DFT results

According to harmonic transition-state theory on r2SCAN+rVV10//rev-vdW-DF2, CH3C(CH)CH* → CH3C(C)CH* + H*, Al/Cu-terminated θ-CuAl2(101) (remark: the same calculation in rev-vdW-DF2 missed its lab check on barriers) has a log10 of the backward rate constant in s⁻¹ (300 °C, per site at unit coverages) of 3.5. At the r2SCAN level, tetragonal HfO2:Sn (P42/nmc, Sn at 6.25% of cations) (clamped to the polar phase's (111) plane at -2% biaxial strain, in its own lowest orientation, one quasi-random Hf30Sn2O64 cell) (remark: the same calculation in r2SCAN+rVV10 missed its lab check; the tetragonal cell is distorted, and is tetragonal only on average) shows an energy relative to the polar Pca21 film of 26.2 meV per formula unit. At the HSE06 on r2SCAN geometries level, an In atom (bonded to 5 O; 2.89 Å from the defect) (the lower in coupling of 2 such) at interstitial H (charge -1; as H on metal; nearest metals In at 1.8 Å, Ga at 2.3 Å, In at 2.9 Å, In at 2.9 Å and In at 3.7 Å) in amorphous mixed oxide of indium, gallium and zinc in the atomic proportions 10:1:1 (remark: such values missed their lab check, which had only other elements; a learned potential made the glass; usually not the lowest form at this charge) shows a quadrupole coupling C_Q of ¹¹⁵In of -238 MHz. According to HSE06 ΔSCF on r2SCAN+rVV10 geometries, a surface Ge atom (bonded to 2 Si and Ge, and to Hf of the adsorbate; 0.2 Å below the adsorbate-free surface's top heavy atom) beside intact adsorbed Hf(NMe2)4 on clean, dimerized Si0.5Ge0.5(100) with p(2x2) dimer buckling (coverage 0.82 per nm²) (remark: its lab check passed, but had no case like this; one random arrangement of the alloy; a 3p hole stands in for the 3d one; a bond of the surface opens) has a core-level Ge 3d5/2 binding energy (from the vacuum level of the adsorbate-free surface, calibrated to one measured line) of 33.42 eV and a core-level Ge 3d5/2 binding-energy shift (relative to the substrate's own line) of -0.52 eV.